When trigonal GdCu3O6H6Cl3 (P-3m1, #164) is calculated with r2SCAN+U, the average on-site plus induced spin moment μs per Gd is 7 μ_B and the average on-site plus induced spin moment μs per Cu is 1 μ_B.
We ran r2SCAN on monoclinic VGaO2 (C2/m, #12) and found that its average on-site plus induced spin moment μs per V is 1.77 μ_B.
We ran r2SCAN on tetragonal FeCr2V3 (P4/mmm, #123) and found that its average on-site plus induced spin moment μs per Cr is 1.76 μ_B and its average on-site plus induced spin moment μs per Fe is 1.95 μ_B.
We ran r2SCAN+rVV10 on triclinic C28H34CoN4O12 (P-1, #2) and found that its average on-site plus induced spin moment μs per Co is 3 μ_B.
When PbFeF5 (C2/c) is calculated with r2SCAN+U, the average on-site plus induced spin moment μs per Fe is 5 μ_B.
We ran r2SCAN+U on trigonal MoWScO6 (P-31c, #163) and found that its average on-site plus induced spin moment μs per Mo is 3 μ_B.
When rhombohedral Cs2NaC2O6 (R-3m, #166) is calculated with r2SCAN, the average on-site plus induced spin moment μs per O is 0.17 μ_B.
We ran r2SCAN on monoclinic CoNiP2S6 (C2, #5) and found that its average on-site plus induced spin moment μs per Ni is 1.9 μ_B and its average on-site plus induced spin moment μs per Co is 2.9 μ_B.
When Ca3Ni3PdO8 (R-3m) is calculated with r2SCAN+U, the average on-site plus induced spin moment μs per Ni is 2 μ_B.
When orthorhombic Mn2SiB2 (Cmmm, #65) is calculated with r2SCAN, the average on-site plus induced spin moment μs per Mn is 2.29 μ_B.
When monoclinic Ga2MnCl8 (C2/m, #12) is calculated with r2SCAN+U+rVV10, the average on-site plus induced spin moment μs per Mn is 5 μ_B.
When GdYS3 (Pnma) is calculated with r2SCAN, the average on-site plus induced spin moment μs per Gd is 7 μ_B.